Calculated properties

Q: What does DFT (PBE) give for cubic TiAgTlCsF₆ in No. 216?
A: The net magnetic moment μ is 0.09 μB per atom.